With r2SCAN, we obtain for Sc2ZrN3 [P-3m1] a ρ_ph(300 K) along the best-conducting direction (r2SCAN, SOC-corrected where applicable) of 14.93 uOhm cm.

Calculations on ScMo [P4/nmm] with r2SCAN yield a ρ_ph(300 K) along the best-conducting direction (r2SCAN, SOC-corrected where applicable) of 14.94 uOhm cm.

Calculations on Sc2AlSi2 [P4/mbm] with r2SCAN yield a ρ_ph(300 K) along the best-conducting direction (r2SCAN, SOC-corrected where applicable) of 23.84 uOhm cm.